Simulation summary

According to transition-state theory on optB88-vdW//r2SCAN+rVV10, the reaction [C2H3O2]* + HfCp(OMe)3 → OMe* + [C2H3O2]Hf(C5H5)(OMe)2* (HfCp(OMe)3 = (cyclopentadienyl)trimethoxohafnium) at a full inhibitor layer of acetic acid (bound by AcOH → C2H3O2* + ½ H2; 6.7 per nm²), less one molecule per cell, on pristine Cu(111) (cell footprint 1.48 nm², gas pressure set to 10 Pa) (remark: not checked against measurements; with estimated vibrations) has a lg(k/s⁻¹) for the reaction starting from the adsorbed state, 250 °C of -1.4.
According to transition-state theory on rev-vdW-DF2//r2SCAN+rVV10, bis(acetylacetonato)dioxomolybdenum adsorbed on a full inhibitor layer of acetylacetone (enol) (bound by Hacac + OH* → C5H7O2* + H2O; 3.6 per nm²) on a-Al2O3 with a surface OH coverage of 7.2 per nm² (1.11 nm² of surface per supercell) (remark: not checked against measurements; crowded by its periodic images; one patch of a glass that a learned potential made; the slab has a lower form; with estimated vibrations) has an Arrhenius activation energy E_a,des for desorption of the intact molecule, T = 250 °C of 0.60 eV, a log10 of the molecular desorption rate constant in s⁻¹ at 150 °C of 11.4 and a log10 of the molecular desorption rate constant in s⁻¹ at 250 °C of 12.8.
At the optB88-vdW//r2SCAN+rVV10 level, the reaction RuO4 → RuO3* + O* at a full inhibitor layer of 1-octanethiol (bound by OctSH → C8H17S* + ½ H2; 5.6 per nm²), less one molecule per cell, on TiN (100), bare (1.78 nm² of surface per supercell) (remark: not checked against measurements; the reference layer relaxed to a lower form) shows an E(adsorbed products) − E(separated reactants) of -4.49 eV.
At the rev-vdW-DF2//r2SCAN+rVV10 level, the reaction [C4H9S]* + Hf(NMe2)4 → NMe2* + [C4H9S]Hf(NMe2)3 (Hf(NMe2)4 = tetrakis(dimethylamido)hafnium) at a full inhibitor layer of butanethiol (bound by BuSH → C4H9S* + H*; 2.5 per nm²) on TiC (100), bare (1.21 nm² of surface per supercell) (remark: not checked against measurements; from a constrained structure, not a true saddle; the true top may be higher) shows an energy of the transition state with respect to the separated reactants of 0.56 eV and an E_TS − E_IS, with the adsorbed state as initial state (IS) of 1.38 eV.
At the r2SCAN+rVV10 level, the reaction C8H20NSi* + H2O → SiMe2(nBu)(NMe2) + OH* at a full inhibitor layer of butyl(dimethylamino)dimethylsilane (bound by SiMe2(nBu)(NMe2) → SiC8H20N* + ½ H2; 2.0 per nm²) on pristine W(110) (1.48 nm² of surface per supercell) shows a d_TS(H–C) of the bond formed in the reaction of 1.44 Å, a d_TS(O–H) of the bond cleaved in the reaction of 1.21 Å, a C-W interatomic distance at the TS geometry (shorter of two bonds broken in the reaction) of 2.46 Å, a carbon–tungsten distance in the transition state for the longer of the two such bonds broken in the reaction of 2.78 Å, a d_TS(N–W) of the bond cleaved in the reaction of 2.41 Å and a lower bound on the imaginary frequency of the transition state of 1197 cm^-1.
According to transition-state theory on rev-vdW-DF2//r2SCAN+rVV10, the reaction SiCl4 → SiCl3* + Cl* on unpassivated, adsorbate-free p(2x2) Ge(100) with asymmetric surface dimers (cell footprint 1.28 nm², gas pressure set to 10 Pa) (remark: this method missed its lab check on sticking probabilities; a lower path may exist) has an Arrhenius activation energy referenced to the adsorbed state at 250 °C of 0.44 eV, a lg(k/s⁻¹) for the reaction starting from the adsorbed state, 250 °C of 7.7, a common logarithm of the rate coefficient for the reverse process (per second) at 250 °C of -2.3 and a log10 γ (γ = reaction probability per collision) at 250 °C of -5.2.
According to rev-vdW-DF2//r2SCAN+rVV10, the reaction Cl* + RuO4 → RuO4Cl* (bound by one of its O in the place of that Cl) on chlorinated m-HfO2(-111) (2.3 terminal Cl/nm², 6.9 bridging Cl/nm²) (1.31 nm² of surface per supercell) (remark: not checked against measurements; includes the strain of a crowded layer) has an E(adsorbed products) − E(separated reactants) of 0.65 eV.
According to rev-vdW-DF2//r2SCAN+rVV10, the reaction Ru(tmm)(CO)3 → Ru(tmm)(CO)2* + CO* (Ru(tmm)(CO)3 = tricarbonyl(trimethylenemethane)ruthenium) at a full inhibitor layer of benzoic acid (bound by PhCOOH → C7H5O2* + ½ H2; 1.9 per nm²), less one molecule per cell, on pristine Ru(0001) (1.57 nm² of surface per supercell) (remark: not checked against measurements) has an E(adsorbed products) − E(separated reactants) of -3.57 eV.
At the optB88-vdW//r2SCAN+rVV10 level, the reaction C6H17N2Si* → CH2* + C5H15N2Si* at a full inhibitor layer of bis(dimethylamino)dimethylsilane (bound by SiMe2(NMe2)2 → SiC6H17N2* + ½ H2; 0.7 per nm²) on pristine Co(0001) (1.47 nm² of surface per supercell) (remark: r2SCAN+rVV10 missed its lab check on layers' densities and losses) shows an activation energy (E_act) of 0.23 eV.
According to transition-state theory on r2SCAN+rVV10, the reaction N-H* + Ir(MeCp)(chd) → N-Ir(chd)* + MeCpH (Ir(MeCp)(chd) = (1,3-cyclohexadiene)(methylcyclopentadienyl)iridium) on NH2/NH-terminated amorphous Si3N4 (4.3 NH2/nm², 4.3 NH/nm²) (cell footprint 1.16 nm², gas pressure set to 10 Pa) (remark: this method missed its lab check on sticking probabilities; a higher saddle may lie on the way; includes a surface proton's move; its edge-sharing tetrahedra may be unusually reactive; one patch of a glass that a learned potential made; the slab has a lower form) has a common logarithm of the rate coefficient for the reverse process (per second) at 250 °C of 7.7.
At the HSE06-D3(BJ)//r2SCAN+rVV10 with a ωB97M-V cluster correction level, the reaction Ge-H* + Ru(tmm)(CO)3 → Ge-Ru(CO)3(tmm·H)* (Ru(tmm)(CO)3 = tricarbonyl(trimethylenemethane)ruthenium) on Si0.5Ge0.5(100), with OH on each dimer's Si and H on its Ge, on alternate sides of the row (1.22 nm² cell) (remark: not checked against measurements; one random arrangement of the alloy) shows an E(adsorbed products) − E(separated reactants) of -1.06 eV.
At the transition-state theory on r2SCAN+rVV10 level, the reaction Ru(dmbd)(CO)3 → Ru(dmbd)(CO)2* + CO (Ru(dmbd)(CO)3 = tricarbonyl(2,3-dimethylbutadiene)ruthenium) on Si(100)-(2×1), with one OH and one H on each dimer, and every OH on the same side of the row (1.18 nm² cell, gas at 10 Pa) (remark: this method missed its lab check on sticking probabilities; with estimated vibrations) shows a log10 of the net turnover frequency in s⁻¹ at 150 °C, neglecting competing reactions of -13.8, a log10 of the net turnover frequency in s⁻¹ at 250 °C, neglecting competing reactions of -11.4, a log10 of the net turnover frequency in s⁻¹ at 350 °C, neglecting competing reactions of -9.7 and a log10 of the net turnover frequency in s⁻¹ at 450 °C, neglecting competing reactions of -8.5.